## bare Co(0001) surface, Al atom (in CH3Al; bonded to C, and to 3 Co of the surface) of reacted AlMe3 (split into CH3Al (on Co) and 2 × CH3 (on Co)), areal coverage of 1.19 per square nanometer
r2SCAN ΔSCF on r2SCAN+rVV10 geometries results
remark: not checked against measurements; other products may be lower
core-level Al 2p3/2 binding-energy shift (relative to Al bonded to 3 C in gaseous AlMe3, after adding the adsorbate-free surface's work function): -1.82 eV
initial-state part of the Al 2p3/2 shift (relative to Al bonded to 3 C in gaseous AlMe3, after adding the adsorbate-free surface's work function): 1.76 eV
final-state (screening) part of the Al 2p3/2 shift (relative to Al bonded to 3 C in gaseous AlMe3, after adding the adsorbate-free surface's work function): -3.58 eV

## gas-phase dissociative ionization e⁻ + Mg(NH2)(OiPr) → Mg(OiPr) + NH2⁺ + 2 e⁻
PBE0-D3(BJ)//ωB97X-D3(BJ) results
remark: not checked against measurements
thermochemical reaction threshold ΔE(0 K): 14.42 eV

## pristine W(110), reaction [C2H3O2]* + Mo(NMe2)4 → NMe2* + [C2H3O2]Mo(NMe2)3* (Mo(NMe2)4 = tetrakis(dimethylamido)molybdenum) at a full inhibitor layer of acetic acid (bound by AcOH → C2H3O2* + ½ H2; 7.4 per nm²), less one molecule per cell,, cell footprint 1.48 nm², gas pressure set to 10 Pa
transition-state theory on r2SCAN+rVV10 results
remark: not checked against measurements; a structure isn't fully relaxed; from a constrained structure, not a true saddle; with estimated vibrations
base-10 logarithm of the Arrhenius A factor for reaction from the adsorbed precursor state in s⁻¹ at 250 °C: 8.6
decadic logarithm of the rate coefficient in s⁻¹ for reaction out of the adsorbed state at 250 °C: -51.2

## oxygen vacancy (V_O) close to the interface between amorphous Al$_{2}$O$_{3}$ and amorphous InGaZnO$_{4}$, 6.6 Å from interface 2 in a-InGaZnO$_{4}$, coordinated by 2 Ga, 1 In and 1 Zn
HISS results
remark: one site in one model; includes a wider rearrangement of the stack; not converged with the cell's size; a lower structure may be missing; the same calculation in HSE06 missed its lab check
effective correlation energy U_eff at charge state +1: -0.34 eV

## AlH$_{2}$(CH$_{2}$CHCH$_{2}$)* → AlH$_{2}$* + CH$_{2}$CHCH$_{2}$* on Al/Co-terminated CoAl(110)
r2SCAN+rVV10//rev-vdW-DF2 results
remark: the same calculation in rev-vdW-DF2 missed its lab check; the slab's lower magnetic state isn't used
forward barrier E$_{a}$,fwd, referenced to the adsorbed reactant: 0.55 eV
transition-state energy referenced to the vapour-phase reactant: -3.48 eV

## diamond cubic Si (space group Fd-3m), interstitial Zr, net spin 3 μB at charge +1 and 2 μB at charge 0
r2SCAN meta-GGA results
remark: the spin is unsure; such energies were too low in their lab check
classical (Franck-Condon) emission energy for radiative electron capture at charge +1: 0.17 eV
vertical optical transition energy for electron ionization at q = 0: 0.26 eV
vertical emission energy for radiative capture of a hole by the defect in charge state 0: 0.51 eV
vertical photoionization energy for hole emission from charge state +1: 0.61 eV

## the gas-phase ion-pair formation e⁻ + TiOBr → TiBr⁺ + O⁻ + e⁻
ωB97M-V//ωB97X-D3(BJ) results
remark: not checked against measurements; unsure, as CCSD(T) disagrees
thermochemical reaction threshold ΔE(0 K): 12.34 eV

## gas-phase dissociative ionization e⁻ + TiCp2Me2 → TiCpMe2⁺ + Cp + 2 e⁻
PBE0-D3(BJ)//ωB97X-D3(BJ) results
remark: not checked against measurements
thermochemical reaction threshold ΔE(0 K): 9.71 eV

## α-quartz SiO2(10-10) with 7.6 vicinal silanols per nm², etch step (*O)3SiF + HF(g) + H2O(g) → (*O)2SiF2 + *OH + H2O(g) (HF breaking the Si-O back bond, with H2O as the proton's relay), 1.31 nm^2 surface supercell
transition-state theory on r2SCAN+rVV10 results
remark: this method missed its lab check on barriers; a higher saddle may lie on the way; a lower path may exist; the reference surface relaxed to a lower form
log10 of the surface reaction rate constant in s⁻¹ at 25 °C, from the adsorbed state: -15.2
log10 of the surface reaction rate constant in s⁻¹ at 250 °C, from the adsorbed state: -3.9
log10 of the surface reaction rate constant in s⁻¹ at 600 °C, from the adsorbed state: 2.1

## vapor-phase ligand metathesis of ZnCl$_{2}$ with Al(CH$_{3}$)$_{3}$ giving Zn(CH$_{3}$)Cl and Al(CH$_{3}$)$_{2}$Cl
ωB97X-D3(BJ) results
r_Zn–C (new bond in product 1): 1.93 Å
Mayer bond order (MBO) of the newly formed Zn–C bond in the first product: 1.08
first product's Hirshfeld charge on zinc: 0.51 e
Al-Cl distance (new bond, second product): 2.11 Å
Mayer bond index for the Al-Cl bond formed in the second product: 1.14
Hirshfeld charge on Al in the second product: 0.58 e

## amorphous Ga-Zn mixed oxide with a molar Ga-to-Zn ratio of 1:1, Ga atom (neighbours O at 1.85, 1.91 and 1.92 Å; nearest metal Ga at 2.91 Å; 1.83 Å from the defect) with the most spin in its sphere at an O vacancy (charge +1; the missing O was bonded to 1 Ga and 3 Zn; nearest metals Ga at 1.8 Å, Zn at 2.1 Å, Zn at 2.7 Å, Ga at 2.8 Å and Zn at 3.1 Å)
r2SCAN meta-GGA results
remark: not checked against measurements; a learned potential made the glass; this method's Ga and In couplings were 30 to 70% too small in two measured radicals; the isotropic part lacks core polarization; this form is never the stable one in HSE06
⁶⁹Ga Fermi-contact hyperfine constant: 2921 MHz
gallium-69 principal hyperfine value of least magnitude: 2841 MHz
principal value of A(⁶⁹Ga) with the second-largest magnitude: 2844 MHz
⁶⁹Ga HFC tensor principal value of greatest magnitude: 3078 MHz

## bilayer of α-In2Se3 (fourfold side up) on α-In2Se3 (fourfold side down) midway between AbBcA BaCcB and AbBcA CbAaC stacking, stacking written from the bottom layer up, anion sites capitalized, field-effect doping with two symmetric gates, 300 K electronic temperature, no relaxation upon doping
rev-vdW-DF2 with spin-orbit coupling results
remark: not checked against measurements
electronic free energy relative to AbBcA BaCcB stacking with 3×10¹³ electrons per cm²: 23.59 meV per unit cell

## bare NiSi(010), in the setting Pnma, whose b is the shortest axis, surface Ni atom (bonded to 5 Si, and to In of the adsorbate; 0.1 Å below the adsorbate-free surface's top heavy atom) beside intact adsorbed InMe3, coverage 0.89 per nm²
r2SCAN on r2SCAN+rVV10 geometries results
remark: the thin slab distorts; the surface is metastable, as it has a lower form; partly dissociated, with a bond stretched by over 18%; at best metastable, as a reacted form is lower
Bader effective charge of nickel in the ground state: -0.44 e
QTAIM charge of Ni in the presence of the core hole, including the hole's charge: -0.07 e

## a free-standing (001) film of 6 cation layers cut from polar orthorhombic (Pca21) HfO2, polar axis c, 1×2 cell, with 2 × (OH⁻ added on the positive face and H⁺ added on the negative face), doped with 1 Mg for Hf and 1 O vacancy per 52 Å² cell, dopants in the middle layers
LDA on r2SCAN+rVV10 geometries results
remark: not checked against measurements; the doped film is only metastable; sensitive to the arrangement of H; its sign can depend on which middle layer the dopants took
doping-induced change in the vacuum level difference (positive polar surface minus negative polar surface): -0.03 eV

## bare TiN(100), bis(cyclopentadienyl)dihydridomolybdenum adsorbed on a full inhibitor layer of acetic acid (bound by AcOH → C2H3O2* + ½ H2; 5.6 per nm²), 1.78 nm² cell, gas at 10 Pa
transition-state theory on rev-vdW-DF2//r2SCAN+rVV10 results
remark: not checked against measurements; with estimated vibrations
log10 of the fractional coverage of physisorbed or chemisorbed intact molecules in equilibrium with the gas at 250 °C, not counting reactions: -9.9

## amorphous mixed oxide of indium, gallium and zinc in the atomic proportions 2:3:1, O atom (bonded to 3 Ga; 2.94 Å from the defect) at interstitial H (charge -1; as H on metal; nearest metals Ga at 1.5 Å, Ga at 1.9 Å, Ga at 3.1 Å, Ga at 3.6 Å and In at 3.8 Å)
LAK on r2SCAN geometries results
remark: such values missed their lab check; a learned potential made the glass; usually not the lowest form at this charge; includes a lasting rearrangement of the glass
¹⁷O quadrupolar coupling constant C_Q: 6.64 MHz